First-principles data

compound  case  theory  remark  result
bare cubic TaN(100), distorted  reaction pyridine → C5H4N* + H* (by C-H scission, on the surface's metal atoms), 1.54 nm² cell  RPBE//r2SCAN+rVV10  r2SCAN+rVV10 missed its lab check on barriers; a structure isn't fully relaxed; its electronic state is in doubt; the ideal slab's distortion is peculiar to this cell  ETS − EIS, with the adsorbed state as initial state (IS) 0.73 eV; transition-state energy relative to the separated reactants 0.15 eV
hydroxylated monoclinic ZrO2(-111), with 4.5 bridging OH per nm², carrying the product of O-H* + MoCp2H2 → O-MoH2(C5H5)* + CpH  reaction MoH2(C5H5)* + H2 → MoH3* + CpH, 1.33 nm² cell  HSE06-D3(BJ)//r2SCAN+rVV10  not checked against measurements; the saddle covers only part of the step  ETS − EIS, with the adsorbed state as initial state (IS) 0.56 eV; transition-state energy relative to the separated reactants 0.39 eV; largest barrier from a minimum on the path itself 0.60 eV
wurtzite CoO(0001) with 5.7 bridging OH per nm² (a model of cobalt's native oxide), carrying the product of Ru(EtCp)2 → C14H17Ru* + H* (by C-H scission, and then H2O leaves to the gas, taking the surface's OH with it)  reaction Ru(EtCp)(C7H8)* + H2 → RuH(C7H8)* + EtCpH, 1.40 nm² cell  r2SCAN+rVV10  not checked against measurements; a higher saddle may lie on the way; a lower path may exist; a spin crossing wasn't calculated; the precursor's own reaction is doubtful  ETS − EIS, with the adsorbed state as initial state (IS) 1.62 eV; transition-state energy relative to the separated reactants 1.52 eV
Si-H/NH-terminated β-Si3N4(0001) (6.0 and 6.0 nm⁻², respectively)  reaction Si-H* + Hf(NMe2)4 → Si-NMe2* + HfH(NMe2)3 (Hf(NMe2)4 = tetrakis(dimethylamido)hafnium), 1.50 nm² cell  rev-vdW-DF2//r2SCAN+rVV10  r2SCAN+rVV10 missed its lab check on barriers  ETS − EIS, with the adsorbed state as initial state (IS) 1.28 eV; transition-state energy relative to the separated reactants 0.62 eV
fully OH-covered 4H-SiC(0001) with one OH on each top Si site  reaction O-H* + Hf(NEtMe)4 → O-Hf(NEtMe)3* + HNEtMe (Hf(NEtMe)4 = tetrakis(ethylmethylamido)hafnium), 1.80 nm² cell  optB88-vdW//r2SCAN+rVV10  r2SCAN+rVV10 missed its lab check on barriers; on the hexagonally stacked one of this polytype's two terraces  ETS − EIS, with the adsorbed state as initial state (IS) 0.13 eV; transition-state energy relative to the separated reactants -0.92 eV
amorphous SiO2 with 4.1 F per nm²  reaction F* + MoOCl4 → MoOFCl4* (bound by one of its O in the place of that F), 1.45 nm² cell  HSE06-D3(BJ)//r2SCAN+rVV10  r2SCAN+rVV10 missed its lab check on barriers; one patch of a glass that a learned potential made; the slab has a lower form  ETS − EIS, with the adsorbed state as initial state (IS) 1.69 eV; transition-state energy relative to the separated reactants 0.81 eV
bare tetragonal W2N(001), of the β-Mo2N type  reaction Ru(EtCp)2 → C14H17Ru* + H* (by C-H scission, on the surface's metal atoms; Ru(EtCp)2 = bis(ethylcyclopentadienyl)ruthenium), 1.46 nm² cell  optB88-vdW//r2SCAN+rVV10  r2SCAN+rVV10 missed its lab check on barriers; crowded by its periodic images; its electronic state is in doubt; the adsorbed molecule has a nearly broken bond; the slab has a lower form  ETS − EIS, with the adsorbed state as initial state (IS) 0.21 eV
clean (110) facet of W  reaction C4H9S* + H2O → BuSH + OH* at a full inhibitor layer of butanethiol (bound by BuSH → C4H9S* + ½ H2; 6.1 per nm²), 1.48 nm² cell  optB88-vdW//r2SCAN+rVV10  r2SCAN+rVV10 missed its lab check on layers' densities and losses; includes a rearrangement of the surface  ETS − EIS, with the adsorbed state as initial state (IS) 0.41 eV
amorphous HfO2 with 6.7 OH per nm²  reaction O-H* + Hf(NEtMe)4 → O-Hf(NEtMe)3* + HNEtMe (Hf(NEtMe)4 = tetrakis(ethylmethylamido)hafnium) at a full inhibitor layer of ethanol (bound by EtOH + OH* → C2H5O* + H2O; 5.9 per nm²), less one molecule per cell,, 1.19 nm² cell  ωB97M-V//r2SCAN+rVV10  not checked against measurements; crowded by its periodic images; one patch of a glass that a learned potential made  ETS − EIS, with the adsorbed state as initial state (IS) 2.23 eV
TiN(111) capped with a complete NH layer in place of the next N layer  reaction N-H* + MoOCl4 → N-MoCl4(OH)*, 0.93 nm² cell  optB88-vdW//r2SCAN+rVV10  r2SCAN+rVV10 missed its lab check on barriers; crowded by its periodic images; the adsorbed molecule is an ion  ETS − EIS, with the adsorbed state as initial state (IS) 1.49 eV
Si0.5Ge0.5(100)-(2×1):H (1 H per dimer atom)  reaction Si-H* + MoO2Cl2 → Si-Cl* + MoHO2Cl, 1.22 nm² cell  r2SCAN+rVV10  this method missed its lab check on barriers; one random arrangement of the alloy  ETS − EIS, with the adsorbed state as initial state (IS) 0.94 eV; transition-state energy relative to the separated reactants 0.48 eV
bare Cu(111)  reaction C2H5S2* → C2H5S* + S* at a full inhibitor layer of 1,2-ethanedithiol (bound by ethanedithiol → C2H5S2* + ½ H2; 6.1 per nm²), 1.48 nm² cell  r2SCAN+rVV10  this method missed its lab check on layers' densities and losses; a surface atom is also pulled from its site  activation energy (E_act) 1.26 eV
Si(100)-(2×1), with one H on each dimer atom, carrying the product of Mo(cht)(CO)3 → Mo(cht)(CO)2* + CO  reaction Mo(cht)(CO)2* + H2 → Mo(cht)(CO)(H2)* + CO, 1.18 nm² cell  r2SCAN+rVV10  not checked against measurements; the saddle may be that of another motion  ETS − EIS, with the adsorbed state as initial state (IS) 1.84 eV; transition-state energy relative to the separated reactants 1.79 eV
bare WC(0001) with W termination  reaction Hf(NEtMe)4 → Hf(NEtMe)3* + NEtMe* (Hf(NEtMe)4 = tetrakis(ethylmethylamido)hafnium), 0.88 nm² cell  rev-vdW-DF2//r2SCAN+rVV10  r2SCAN+rVV10 missed its lab check on barriers; a lower, reacted state exists; crowded by its periodic images  ETS − EIS, with the adsorbed state as initial state (IS) 0.89 eV
bare Mo(110)  reaction MoCp2H2 → MoH(C5H5)2* + H* (MoCp2H2 = bis(cyclopentadienyl)dihydridomolybdenum) at a full inhibitor layer of acetic acid (bound by AcOH → C2H3O* + O* + ½ H2; 3.9 per nm²), 1.54 nm² cell  optB88-vdW//r2SCAN+rVV10  not checked against measurements; a higher saddle may lie on the way; a spectator ligand has slipped on or left its metal  ETS − EIS, with the adsorbed state as initial state (IS) 0.85 eV
model ruthenium native oxide, disordered RuO2 on Ru(0001), OH density 3.8 per nm²  reaction C6H6N* + H2O → aniline + OH* at a full inhibitor layer of aniline (bound by aniline + OH* → C6H6N* + H2O; 3.8 per nm²), 1.57 nm² cell  RPBE//r2SCAN+rVV10  r2SCAN+rVV10 missed its lab check on layers' densities and losses; a higher saddle may lie on the way; its electronic state is in doubt; one patch of a glass that a learned potential made  ETS − EIS, with the adsorbed state as initial state (IS) 1.27 eV; transition-state energy relative to the separated reactants 1.16 eV